Computed values

orthorhombic Cu2CoGaSe4 in Fmm2 (↑↑ spin arrangement) was studied in GGA-PBEsol, where its total magnetic moment per atom equals 0.30 μB per atom.

monoclinic MoPO5 in C2/c (pressurized to 4 GPa) was studied in PBEsol+SOC, where its total magnetic moment per atom equals 0.14 μB per atom.

tetragonal HfMn2Ni9 in P4/mmm (uniaxially strained by +0.75% along [100]) was studied in r²SCAN, where its total magnetic moment per atom equals 0.93 μB per atom.

tetragonal RhNi4 in I4/mmm (+2% equibiaxial strain in (001), other strain components zero) was studied in GGA-PBEsol, where its total magnetic moment per atom equals 0.67 μB per atom.

Within SCAN, CrVO4-type PVO4 in Cmcm (spins up-up-down-down) is found to have a total magnetic moment per atom of 0.00 μB per atom.

Within LDA, tetragonal CoAu2Ni2 in I4mm is found to have a total magnetic moment per atom of 0.50 μB per atom.

Within rMGGAC, cubic perovskite KMnCl3 is found to have a total magnetic moment per atom of 0.00 μB per atom.

orthorhombic Fe14AlGe in Cmmm was studied in r²SCAN, where its total magnetic moment per atom equals 2.26 μB per atom.

Within B1WC, rhombohedral NiNa2Mn2O6 in R3 (in the unit cell of NiAg2Mn2O6) is found to have a total magnetic moment per atom of 0.18 μB per atom.

trigonal W3VS6Se2 in P3m1 (pressurized to 1 GPa) was studied in r2SCAN+D3(BJ)-ATM, where its total magnetic moment per atom equals 0.08 μB per atom.

Within GGA-PBEsol, Hf3TiCu6 in Amm2 is found to have a total magnetic moment per atom of 0.06 μB per atom.

Within TM, Fe2CoNiB4 in Cm is found to have a total magnetic moment per atom of 0.22 μB per atom.

Within SOGGA, L12 Fe3Ga in Pm-3m (spins 120° order) is found to have a total magnetic moment per atom of 0.00 μB per atom.

rhombohedral CrV2MoO6 in R3 ((0001) in-plane biaxial strain of -2.4%) was studied in r²SCAN (remark: doubtful), where its total magnetic moment per atom equals 0.08 μB per atom.

cubic MnCoPtAl in F-43m was studied in TPSS, where its total magnetic moment per atom equals 1.25 μB per atom.

Within HSEsol, tetragonal MnAl in P4/mmm (uud state) is found to have a total magnetic moment per atom of 0.42 μB per atom.